Calculated properties

| Formula | System | Theory | Remark | Isotropic ⁹¹Zr hyperfine coupling a [MHz] |
|---|---|---|---|---|
| monoclinic ZrO2 | hydrogen–nitrogen defect pair (H_i–N_O), charge -1, spin 1/2, on the O site with 3 Zr at a mean 2.09 Å, about C1 symmetry, nucleus: Zr with 7 O at 2.05 to 2.30 Å, 5.77 Å from the atom with the most spin | HSE06 | hardly checked against measurements for such a metal; this charge is never the stable one; much of the isotropic part may be the PAW potential's error; the isotropic part is numerically unsure by about 3 MHz; the orbital term is left out, and may be large; the isotropic part lacks core polarization | -6.67 |